Formula  Symmetry  System  Method  Result
Mg3Ru2(111) surface  P4132  outermost layer 3 Ru, subsurface Ru and, on the other side, outermost layer 3 Mg, subsurface 3 Mg and 3 Mg  r2SCAN  mean surface energy 1.60 J/m²; mean tensile surface stress averaged over directions 1.2 N/m
ScMgPt2Ga4(001) surface  Amm2  outermost layer Mg, subsurface 2 Ga and, on the other side, outermost layer Sc, subsurface 2 Ga  r2SCAN  mean surface energy 1.22 J/m²; mean tensile surface stress averaged over directions 0.5 N/m
SrRh6SiAs3(10-10) surface  P-6m2  outermost layer half a layer of As, subsurface Rh  r2SCAN  mean surface energy 1.33 J/m²; mean tensile surface stress averaged over directions 1.6 N/m
BaAg3Al2(110) surface  Cmcm  outermost layer half a layer of Ag, subsurface Ag and, on the other side, outermost layer half a layer of Ag, subsurface Ba  r2SCAN  mean surface energy 0.81 J/m²; mean tensile surface stress averaged over directions 0.4 N/m
Cs2Cu3ZrF12  R-3m  (0001) surface, ending in Cs over 3 F and, on the other side, ending in 3 F over 3 Cu  r2SCAN  mean surface energy 0.19 J/m²; empty surface states below conduction bottom 0.29 eV; mean tensile surface stress averaged over directions 0.1 N/m
Ba5In5O12(011) surface  P-1  outermost layer In, subsurface O and BaO and, on the other side, outermost layer BaO2, subsurface In  r2SCAN  mean surface energy 0.55 J/m²; mean tensile surface stress averaged over directions -0.1 N/m
MgZnSi2P4  I-4  (110) surface, ending in P over MgSi and, on the other side, ending in P over ZnSi  r2SCAN  mean surface energy 0.91 J/m²; empty surface states below conduction bottom 0.40 eV; mean tensile surface stress averaged over directions 0.9 N/m
ScTi2N  Cmmm  (110) surface, ending in Sc over Ti and, on the other side, ending in Ti over N  r2SCAN  mean surface energy 1.99 J/m²; mean tensile surface stress averaged over directions 0.9 N/m